DFT (r2SCAN) run on a-InGaZnO4 model prepared by cooling at 270 K/ps, O atom (bonded to 3 Zn; 3.39 Å from the defect) at an O vacancy holding two H (charge 0; as two H on metals; the missing O was bonded to 2 Ga and 1 Zn; nearest metals Zn at 1.8 Å, Ga at 2.0 Å, Ga at 2.2 Å, In at 3.6 Å and Zn at 3.7 Å) (remark: not checked against measurements; a learned potential made the glass; includes a lasting rearrangement of the glass; with the core hole its sign may differ) finished: initial-state O 1s binding-energy shift (relative to its element's mean in the defect-free film) = -0.56 eV, initial-state O 1s binding-energy shift (relative to the same atom without the defect) = -0.21 eV